When the reaction Al(iBu)3 → Al(iBu)2* + iBu* (Al(iBu)3 = triisobutylaluminium) on bare molybdenum(110) (surface cell area 1.54 nm²) is calculated with r2SCAN+rVV10, the Al-C distance at the transition state (a bond that the reaction breaks) is 2.38 Å and the lower bound on the transition state's imaginary frequency is 58 cm-1.
When the reaction AlMe2* → AlMe* + Me* (further dissociation; following AlMe3 → AlMe2* + Me*; the grafted Al is bonded to four W of the surface) on clean (110) surface of W (1.13 nm² supercell) is calculated with r2SCAN+rVV10, the Al-C distance at the transition state (a bond that the reaction breaks) is 2.12 Å and the lower bound on the transition state's imaginary frequency is 96 cm-1.